DFT results

With PET-OMat-S (machine-learned potential), we obtain for neutral antisite arsenic on the gallium sublattice (As_Ga) (next to 4 As) in monoclinic Ga₂In₂As₃Sb in Pm (32-atom supercell, referenced to the pure elements) a formation energy E_f of 1.45 eV.
Calculations on a neutral sodium-site vacancy (V_Na) in trigonal Na₂H in P3̄m1 (27-atom supercell, H-rich conditions) with DFT-LDA yield a formation energy E_f of 0.09 eV.
Calculations on neutral carbon in an interstitial position (Cᵢ) in tetragonal MoGeSi in I4mm (27-atom supercell, referenced to the pure elements) with PET-MAD-S 1.6 (machine-learned potential) yield a formation energy E_f of 3.76 eV.
Calculations on neutral antisite strontium on the barium sublattice (Sr_Ba) in cubic ZrSrBaGeO₆ in F4̄3m (40-atom supercell, referenced to the pure elements) with r2SCAN meta-GGA yield a formation energy E_f of -0.22 eV.
With SevenNet-0 (machine-learned potential), we obtain for neutral oxygen in an interstitial position (Oᵢ) in AuCu3-type In₃Sc (32-atom supercell, In-rich conditions) a formation energy E_f of -3.10 eV.
With DFT-LDA, we obtain for neutral antisite gallium on the phosphorus sublattice (Ga_P) (next to 1 Al and 3 Ga) in trigonal GaAl₂P₃ in P3m1 (24-atom supercell, referenced to the pure elements) (remark: doubtful: it includes the strain energy of another functional's geometry) a formation energy E_f of 2.29 eV.
Calculations on neutral antisite silicon on the germanium sublattice (Si_Ge) (site 5 of 8) in trigonal SnSi₃Ge₄ in P3m1 (48-atom supercell, referenced to the pure elements) with GGA-PBE yield a formation energy E_f of 0.01 eV.
With vdW-DF-cx, we obtain for the neutral strontium self-interstitial (Srᵢ) in tetragonal Pd₂SrAsP in I4mm (25-atom supercell, referenced to the pure elements) (remark: doubtful: it includes the strain energy of another functional's geometry) a formation energy E_f of 2.94 eV.
Calculations on the neutral molybdenum self-interstitial (Moᵢ) in orthorhombic MoWSe₄ in Pmmn (24-atom supercell, referenced to the pure elements) with PET-OMat-S (machine-learned potential) (remark: doubtful: it includes the strain energy of another functional's geometry) yield a formation energy E_f of 2.91 eV.
With PBE+D3(BJ), we obtain for a neutral gallium-site vacancy (V_Ga) (site 2 of 2) in trigonal Ga₂In₂Se₃Te in P3m1 (-3% biaxial strain in the (0001) plane of the ordered structure, 32-atom supercell, referenced to the pure elements) a formation energy E_f of 1.73 eV.
With GGA-PBEsol, we obtain for neutral antisite silicon on the germanium sublattice (Si_Ge) in monoclinic GeSi₂N₄ in P2₁/m (28-atom supercell, referenced to the pure elements) (remark: doubtful: it includes the strain energy of another functional's geometry) a formation energy E_f of -2.34 eV.
Calculations on a neutral gallium-site vacancy (V_Ga) in hexagonal GaBe₃ in P6̄m2 (48-atom supercell, Be-rich conditions) with GGA-PBEsol (remark: doubtful) yield a formation energy E_f of -0.25 eV.
With GGA-PBE, we obtain for a neutral As-on-Al antisite (site 3 of 3) in In2Al3As5 in Cm (30-atom cell, from the pure elements) (remark: doubtful: it includes the strain energy of another functional's geometry) a formation energy E_f of 2.15 eV.
Calculations on a neutral tungsten-site vacancy (V_W) in tetragonal WGeSi in I4mm (27-atom supercell, referenced to the pure elements) with MACE-MPA-0 (machine-learned potential) yield a formation energy E_f of 1.89 eV.
With DFT-LDA, we obtain for neutral lithium in an interstitial position (Liᵢ) in rhombohedral Al₃GaO₆ in R3 (40-atom supercell, referenced to the pure elements) a formation energy E_f of 2.18 eV.
With GGA-PBEsol, we obtain for a neutral tantalum-site vacancy (V_Ta) in Cu3Au-type Ir₃Ta (32-atom supercell, Ir-rich conditions) a formation energy E_f of 2.58 eV.
Calculations on a neutral lithium-site vacancy (V_Li) in tetragonal Cu₃Li in I4/mmm (32-atom supercell, Li-rich conditions) with PET-OMat-S (machine-learned potential) yield a formation energy E_f of 1.32 eV.
With r2SCAN meta-GGA, we obtain for a neutral nitrogen-site vacancy (V_N) (site 3 of 8) in monoclinic SiGe₅N₈ in Pm (28-atom supercell, referenced to the pure elements) a formation energy E_f of 2.96 eV.
Calculations on a neutral tin-site vacancy (V_Sn) in orthorhombic SnSi₇ in Pmm2 (32-atom supercell, Si-rich conditions) with MACE-MPA-0 (machine-learned potential) yield a formation energy E_f of 2.42 eV.
With PET-MAD-S 1.6 (machine-learned potential), we obtain for neutral antisite tellurium on the selenium sublattice (Te_Se) (site 3 of 4) in trigonal WSeTe in P3m1 (36-atom supercell, referenced to the pure elements) (remark: doubtful: it includes the strain energy of another functional's geometry) a formation energy E_f of 0.84 eV.
With r²SCAN+rVV10, we obtain for a neutral zirconium-site vacancy (V_Zr) in tetragonal Zr₂Zn in I4/mmm (27-atom supercell, Zn-rich conditions) (remark: doubtful: it includes the strain energy of another functional's geometry) a formation energy E_f of 1.43 eV.
Calculations on a neutral oxygen-site vacancy (V_O) in orthorhombic Bi₂O₂S in Fmmm (25-atom supercell, referenced to the pure elements) with GGA-PBEsol yield a formation energy E_f of 3.36 eV.
With GGA-PBE, we obtain for a neutral silicon-site vacancy (V_Si) in rhombohedral MoSiC₂ in R3m (28-atom supercell, referenced to the pure elements) a formation energy E_f of 3.47 eV.
With rev-vdW-DF2, we obtain for a neutral tellurium-site vacancy (V_Te) (site 1 of 4) in monoclinic MoSeTe in Cm (24-atom supercell, referenced to the pure elements) a formation energy E_f of 2.27 eV.
With GGA-PBEsol, we obtain for a neutral gallium-site vacancy (V_Ga) in tetragonal GaAlAg₂S₄ in I4̄ (32-atom supercell, referenced to the pure elements) (remark: doubtful) a formation energy E_f of 4.40 eV.
With PET-MAD-S 1.6 (machine-learned potential), we obtain for neutral antisite palladium on the sulfur sublattice (Pd_S) (site 2 of 3) in monoclinic PdTa₂S₆ in C2/m (27-atom supercell, referenced to the pure elements) (remark: doubtful: it includes the strain energy of another functional's geometry) a formation energy E_f of 2.03 eV.
Calculations on a neutral silicon-site vacancy (V_Si) (site 1 of 4) in monoclinic TiZrHf₂Si₄ in Pm (32-atom supercell, referenced to the pure elements) with GGA-PBE (remark: doubtful: it includes the strain energy of another functional's geometry) yield a formation energy E_f of 2.62 eV.
Calculations on neutral antisite tellurium on the selenium sublattice (Te_Se) (site 1 of 4) in trigonal MoWSe₂Te₂ in P3m1 (48-atom supercell, referenced to the pure elements) with r²SCAN+rVV10 yield a formation energy E_f of 0.72 eV.
Calculations on a neutral sulfur-site vacancy (V_S) (site 3 of 7) in trigonal Mo₃NbS₇Se in P3m1 (36-atom supercell, referenced to the pure elements) with GGA-PBE (remark: doubtful: it includes the strain energy of another functional's geometry) yield a formation energy E_f of 2.79 eV.
With GGA-PBE, we obtain for a neutral Al-on-Bi antisite (site 2 of 2) in ScBi2AlO6 in R3 (30-atom cell, from the pure elements) (remark: doubtful: it includes the strain energy of another functional's geometry) a formation energy E_f of -2.93 eV.
With PET-MAD-S 1.6 (machine-learned potential), we obtain for neutral antisite zinc on the magnesium sublattice (Zn_Mg) in C15 Zn₂Mg (24-atom supercell, Mg-rich conditions) a formation energy E_f of 0.98 eV.
With MACE-MPA-0 (machine-learned potential), we obtain for a neutral Ag vacancy in AgAl in Pmmn (under -1.2% of biaxial strain in the (010) plane, 32-atom cell, Ag-rich) a formation energy E_f of 0.68 eV.